DFT results

Calculations on Ca4Se3O (Pm-3m) with PBEsol yield an electron effective mass of 0.38 m_e. Calculations on NaNCO (R3m) (biaxially strained by +0.75% in the (0001) plane) with r2SCAN yield a lattice constant a of 3.588 Å, a lattice constant c of 15.02 Å, a density of 1.934 g/cm³, a mean distance to the nearest neighbour of 1.505 Å, a shortest distance from N to its first shell of neighbours of 1.186 Å and a longest distance from N to its first shell of neighbours of 1.186 Å. As measured, unstrained NaNCO (F5_1 type, R3m) has a density of 1.937 g/cm³. As measured, unstrained NaNCO (R3m) has a = 3.576, c = 15.1 Å. With PET-OMat-S (machine-learned potential), we obtain for sinoite (Si2N2O) a mean lattice thermal conductivity at 300 K of 71.09 W/(m K) and a mean lattice thermal conductivity at 300 K with a single isotope of each element of 72.18 W/(m K). With PBEsol, we obtain for Ni2Ti3 (P-3m1) a transverse speed of sound in a polycrystal of 2.377 km/s and an elastic Debye temperature of 325.6 K. Calculations on hcp Lu with PBEsol yield a density of 10.56 g/cm³, a mean distance to the nearest neighbour of 3.332 Å, a lattice constant a of 3.447 Å, a lattice constant c of 5.345 Å and a mean distance from the Lu site to its 12 nearest neighbours of 3.390 Å. In the lab, Lu (P63/mmc) shows a density of 9.842 g/cm³ (293 K, X-ray) and a = 3.505, c = 5.549 Å (α, hP2, 298 K). Calculations on NaN3 (R-3m) (at 6 GPa) with r2SCAN yield a change in volume of -14.21 %. Calculations on WC-type VN (P-6m2) with PET-OMAD-S (machine-learned potential) (remark: without LO-TO splitting) yield a highest zone-center phonon of 603 cm-1. Calculations on ordered Ba1.5Sr0.5NBr (Pm) with PBEsol (remark: doubtful) yield an electron effective mass of 0.60 m_e. Calculations on HfGe3O8 (Immm) with r2SCAN (remark: doubtful: it includes the strain energy of another functional's geometry) yield an energy of mixing from GeO2 and HfO2 in the P42/mnm structure of 74.78 meV/atom. Calculations on AuCs2SbCl6 (Fm-3m) with HSE06 yield a calculated band gap of 1.00 eV. Calculations on Ba2NCl (R-3m) with r2SCAN yield a formation energy of -1.61 eV/atom. Calculations on SrMg2Bi2 (P-3m1) with PBE yield a calculated band gap of 0.65 eV.